Computed values

transition-state theory on r²SCAN-D4//PBE0-D3(BJ) gives the gas-phase reaction B(OtBu)3 → B(OH)(OtBu)2 + Me2C=CH2 (remark: not checked against measurements) a log10 of the high-pressure rate constant in s⁻¹ (200 °C) of -9.3, a log10 of the high-pressure rate constant in s⁻¹ (300 °C) of -5.1 and a log10 of the high-pressure rate constant in s⁻¹ (400 °C) of -2.1. transition-state theory on PBE0-D3(BJ) predicts that the gas-phase reaction AsH2(NiPr2) → AsH3 + iPrN=CMe2 (remark: not checked against measurements) has a log10 of the high-pressure rate constant in s⁻¹ (200 °C) of -13.1, a log10 of the high-pressure rate constant in s⁻¹ (300 °C) of -8.5 and a log10 of the high-pressure rate constant in s⁻¹ (400 °C) of -5.2. transition-state theory on ωB97M-V//PBE0-D3(BJ) predicts that the gas-phase reaction GeCl3(NMe2) → GeHCl3 + MeN=CH2 (remark: not checked against measurements) has a log10 of the high-pressure rate constant in s⁻¹ (200 °C) of -20.9, a log10 of the high-pressure rate constant in s⁻¹ (300 °C) of -14.9 and a log10 of the high-pressure rate constant in s⁻¹ (400 °C) of -10.7. transition-state theory on PBE0-D3(BJ) gives the gas-phase reaction WO(OiPr)4 → WO(OH)(OiPr)3 + propene (remark: not checked against measurements) a log10 of the high-pressure rate constant in s⁻¹ (200 °C) of -11.0, a log10 of the high-pressure rate constant in s⁻¹ (300 °C) of -6.7 and a log10 of the high-pressure rate constant in s⁻¹ (400 °C) of -3.6.